Simulation summary

Within harmonic transition-state theory on rev-vdW-DF2, the loss of one H atom from adsorbed CH3OH to the Ru(0001) surface, leaving CH3O* and H*, at an oxygen precoverage of 5.9 atoms per nm² (supercell area of 1.02 nm²) (remark: this method missed its lab check on clean surfaces' barriers; any barrier to entering the layer is left out) is found to have a log10 γ (reaction probability per gas-phase collision with the surface, no blocking by the layer, 300 °C) of -2.3. Within harmonic transition-state theory on RPBE//rev-vdW-DF2, the reaction Ir(cod)(Cp)* → Ir(Cp)* + cod* on Ir(211) precovered with 1.6 (Cp) per nm² (1.82 nm² cell, cod: 1,5-cyclooctadiene) (remark: the barrier may be far too high, as the path may not begin at the reactant's lowest pose; the path may rise further; any barrier to entering the layer is left out; only an estimate, as no saddle converged; may be too fast, as any rise to the separated fragments isn't counted) is found to have a log10 γ (reaction probability per gas-phase collision with the surface, no blocking by the layer, 300 °C) of -22.6.